Lu2Mg (P63/mmc); LDA; calculated band-gap energy: 0.00 eV